IrCo2Ni (#123) | DFT-PBE | net spin moment: 1.01 μB/atom
HZO (HfZrO4) (#7) | DFT (r2SCAN) | calculated density: 8.253 g cm⁻³ | average nearest-neighbor distance: 2.061 Å | lattice constant a: 5.043 Å | lattice constant b: 5.253 Å | c-axis length: 5.069 Å | interaxial angle β in the conventional cell: 90.43 °
Al5P3As2 (I-4m2) | GFN1-xTB (tight binding) (remark: without LO-TO splitting) | ω_max(Γ): 425 cm⁻¹
MgHg3Zn2Te6 (#156) | PET-OMat-S (machine-learned potential) | Hill-averaged shear modulus G_H: 14.75 GPa | Young's modulus E in the Hill approximation: 38.86 GPa | C11: 55.95 GPa | C12: 28.92 GPa | C13: 20.21 GPa | C33: 69.11 GPa